Simulation summary

rhombohedral ferric sulfate (space group R-3) was studied in r2SCAN+U, where its average on-site harmonic force constant for iron equals 247 N/m, its average on-site harmonic force constant for sulfur equals 1209 N/m and its average on-site harmonic force constant for oxygen equals 372 N/m.